- In2PSb (space group C2/m): BEEF-vdW ΔEf 0.04 eV/atom